Calculated properties

According to HSE06, LaScSe₂ (space group P4/mmm) has a near-Fermi-level density of states (DOS, window half-width ≈ 0.2 eV) of 0.577 states/eV per atom, an average vF of 6.556 10⁵ m/s, a Hill shear modulus of 28.41 GPa, an E_VRH of 75.99 GPa, an elastic stiffness coefficient c11 of 117.6 GPa and an elastic stiffness coefficient c12 of 92.88 GPa. At the r²SCAN level, Mg₄AuCu (space group I422) shows a near-Fermi-level density of states (DOS, window half-width ≈ 0.2 eV) of 0.324 states/eV per atom. According to HSE06, half-Heusler MgPtSb (+1% biaxial strain in the (110) plane, other dimensions held) has a near-Fermi-level density of states (DOS, window half-width ≈ 0.2 eV) of 0.355 states/eV per atom, an average vF of 9.378 10⁵ m/s, a strain energy Es of 2.960 meV atom⁻¹ and an average in-plane stress (tensile positive) of 2.268 GPa. According to HSE06, Ti4C3Si (space group Pmm2) has a near-Fermi-level density of states (DOS, window half-width ≈ 0.2 eV) of 0.193 states/eV per atom. According to mBEEF, Zn₄S₃Se (space group I4/mmm) has a near-Fermi-level density of states (DOS, window half-width ≈ 0.2 eV) of 0.127 states/eV per atom. According to AM05, HfAlSi (space group P-62m) has a near-Fermi-level density of states (DOS, window half-width ≈ 0.2 eV) of 0.612 states/eV per atom. At the r²SCAN-L level, MgRuPdIn (space group F4̄3m) (-2.4% biaxial strain in the (111) plane, other dimensions held) shows a near-Fermi-level density of states (DOS, window half-width ≈ 0.2 eV) of 0.405 states/eV per atom, an average vF of 5.710 10⁵ m/s, a strain energy Es of 20.84 meV atom⁻¹ and an average in-plane stress (tensile positive) of -9.040 GPa. At the LDA level, TaCu₅ (space group Cmmm) shows a near-Fermi-level density of states (DOS, window half-width ≈ 0.2 eV) of 0.611 states/eV per atom. According to r²SCAN+SOC, Mg₃Cu₂In (space group P4/mmm) (on the lattice of Mg3Pd2In) has a near-Fermi-level density of states (DOS, window half-width ≈ 0.2 eV) of 0.292 states/eV per atom. According to r²SCAN, V₂Sn (space group I4/mmm) (at 9 GPa) has a near-Fermi-level density of states (DOS, window half-width ≈ 0.2 eV) of 0.617 states/eV per atom and an average vF of 3.456 10⁵ m/s. According to PBEsol, WMn₂Si (space group Fm3̄m) has a near-Fermi-level density of states (DOS, window half-width ≈ 0.2 eV) of 0.426 states/eV per atom, an average vF of 2.278 10⁵ m/s, a Hill shear modulus of 143.2 GPa, an E_VRH of 370.4 GPa, an elastic stiffness coefficient c11 of 490.4 GPa and an elastic stiffness coefficient c12 of 203.5 GPa. According to HSE12s, SrCu₂SiAs (space group I4mm) (on the lattice of SrPd2SiAs) has a near-Fermi-level density of states (DOS, window half-width ≈ 0.2 eV) of 0.200 states/eV per atom. According to SCAN, In₂PdNi (space group P4/mmm) (on the lattice of Mg2PdNi) has a near-Fermi-level density of states (DOS, window half-width ≈ 0.2 eV) of 0.366 states/eV per atom, an average vF of 8.340 10⁵ m/s and a highest spin magnetic moment among all atomic sites of 0.000 μB. According to r²SCAN+SOC, Ni₂Ga₂Sn (space group P3̄m1) (-4.5% biaxial strain in the (0001) plane) has a near-Fermi-level density of states (DOS, window half-width ≈ 0.2 eV) of 0.272 states/eV per atom, a strain energy Es of 42.96 meV atom⁻¹ and an average in-plane stress (tensile positive) of -10.15 GPa. According to PBEsol, RuLiO3 (space group Pmmm) has a near-Fermi-level density of states (DOS, window half-width ≈ 0.2 eV) of 0.681 states/eV per atom. According to r²SCAN+SOC, NbNiPt (space group C2/c) (+3% biaxial strain in the (001) plane) has a near-Fermi-level density of states (DOS, window half-width ≈ 0.2 eV) of 0.689 states/eV per atom. At the PBEsol level, YPt₂Cu (space group P4/mmm) shows a near-Fermi-level density of states (DOS, window half-width ≈ 0.2 eV) of 0.163 states/eV per atom, an average vF of 6.633 10⁵ m/s, a Hill shear modulus of 67.10 GPa, an E_VRH of 177.2 GPa, an elastic stiffness coefficient c11 of 232.0 GPa and an elastic stiffness coefficient c12 of 125.7 GPa. According to r²SCAN, BaIrGeO₆ (space group P312) (remark: not the ground state) has a near-Fermi-level density of states (DOS, window half-width ≈ 0.2 eV) of 0.192 states/eV per atom, a spin polarization near EF of 78.40 % and a highest spin magnetic moment among all atomic sites of 1.282 μB. At the LAK level, full-Heusler VRu₂Si (remark: not the ground state) shows a near-Fermi-level density of states (DOS, window half-width ≈ 0.2 eV) of 0.552 states/eV per atom, an average vF of 2.098 10⁵ m/s, a spin polarization near EF of 99.79 % and a highest spin magnetic moment among all atomic sites of 1.069 μB. According to HSE06, NbC (space group Pm3̄m) has a near-Fermi-level density of states (DOS, window half-width ≈ 0.2 eV) of 0.792 states/eV per atom. At the WC level, InLaPt₄ (space group F4̄3m) shows a near-Fermi-level density of states (DOS, window half-width ≈ 0.2 eV) of 0.476 states/eV per atom. At the PBEsol+SOC level, L10 ZnPt (space group P4/mmm) shows a near-Fermi-level density of states (DOS, window half-width ≈ 0.2 eV) of 0.226 states/eV per atom. According to optB88-vdW, WPt₅ (space group P6̄2m) (+3% uniaxial strain along [1-100]) has a near-Fermi-level density of states (DOS, window half-width ≈ 0.2 eV) of 1.117 states/eV per atom, a strain energy Es of 9.300 meV atom⁻¹ and a tension-positive uniaxial stress of 5.814 GPa. At the HSE06 level, MgZrPdAl (space group F4̄3m) (on the lattice of MgZrPdZn) shows a near-Fermi-level density of states (DOS, window half-width ≈ 0.2 eV) of 0.361 states/eV per atom and an average vF of 6.327 10⁵ m/s. At the HSE06 level, LaInSiSn (space group Pmmm) (on the lattice of LaInGaSn) shows a near-Fermi-level density of states (DOS, window half-width ≈ 0.2 eV) of 0.452 states/eV per atom. At the WC level, Zr2PdZn3In2 (space group P-4m2) (on the lattice of Zr2PdCu3In2) shows a near-Fermi-level density of states (DOS, window half-width ≈ 0.2 eV) of 0.420 states/eV per atom. At the revTPSS level, LaIrAs (space group I41md) (+2% biaxial strain in the (100) plane, other dimensions held) shows a near-Fermi-level density of states (DOS, window half-width ≈ 0.2 eV) of 0.581 states/eV per atom. At the r²SCAN+rVV10 level, MnPt₈ (space group I4/mmm) shows a near-Fermi-level density of states (DOS, window half-width ≈ 0.2 eV) of 0.929 states/eV per atom, a spin polarization near EF of 15.65 % and a highest spin magnetic moment among all atomic sites of 4.099 μB. According to PBEsol, PdAuO2 (space group R-3m) (on the lattice of PdGaO2) has a near-Fermi-level density of states (DOS, window half-width ≈ 0.2 eV) of 0.757 states/eV per atom, an average vF of 3.579 10⁵ m/s, a Drude plasma energy ħω_p averaged over directions of 5.769 eV, an in-plane Drude plasma frequency of 5.198 eV, an intraband plasma frequency ωp (E ∥ c) of 6.769 eV and a directionally averaged resistivity–mean free path product of 7.522 10⁻¹⁶ Ω m². At the optB88-vdW level, VPbO2 (space group R-3m) (-2% uniaxial strain along [11-20]) shows a near-Fermi-level density of states (DOS, window half-width ≈ 0.2 eV) of 0.832 states/eV per atom, an average vF of 2.366 10⁵ m/s, a spin polarization near EF of 89.29 % and a highest spin magnetic moment among all atomic sites of 1.669 μB. At the r²SCAN level, TiCoAl (space group I4mm) (-1.5% uniaxial strain along [001]) shows a near-Fermi-level density of states (DOS, window half-width ≈ 0.2 eV) of 0.939 states/eV per atom, an average vF of 2.174 10⁵ m/s, a Drude plasma energy ħω_p averaged over directions of 3.338 eV, an in-plane Drude plasma frequency of 3.238 eV, an intraband plasma frequency ωp (E ∥ c) of 3.529 eV and a directionally averaged resistivity–mean free path product of 12.92 10⁻¹⁶ Ω m². At the PBEsol level, Au₂AgIn₂Sn (space group P4̄m2) (-0.75% biaxial strain in the (001) plane) shows a near-Fermi-level density of states (DOS, window half-width ≈ 0.2 eV) of 0.338 states/eV per atom and an average in-plane stress (tensile positive) of -0.331 GPa.